Cs2Li2SeTe (P4mm) by r2SCAN meta-GGA (remark: doubtful: two programs disagree under PBEsol) => electron effective mass 0.63 m0
B2 TiCo (Pm-3m) by r2SCAN meta-GGA => average volume per atom 13.3 Å³/atom
BaSrLa2Au8 (Immm) by r2SCAN+D3(BJ)-ATM => ΔH_f -0.83 eV atom⁻¹
Mg3RhCu2 (P-3m1) by DFT-LDA => D(E) averaged from about 0.2 eV below to about 0.2 eV above E_F 0.391 states/eV per atom
Sn7SSe5Te (R3m) by r2SCAN meta-GGA => lowest ω_opt(Γ) (< 0 if imaginary) 23.86 cm-1
CsLi2Sb (Pmmn) by r2SCAN meta-GGA (remark: doubtful) => average ε_∞ 5.673, n_avg (long-wavelength limit, mean over directions) 2.382
BaCu2P4 (Fddd), on the lattice of BaAu2P4 by HSE06 hybrid DFT => mean nearest-neighbour distance 2.404 angstrom, average distance from the Cu site to its 2 nearest neighbors 2.286 angstrom
BeZnS2 (Pmc21) by r2SCAN meta-GGA => calculated density 3.405 g/cc, mean nearest-neighbour distance 2.168 angstrom, lattice parameter a 3.601 angstrom, unit cell dimension b 6.297 angstrom, lattice parameter c 5.957 angstrom, closest interatomic contact involving zinc 2.309 angstrom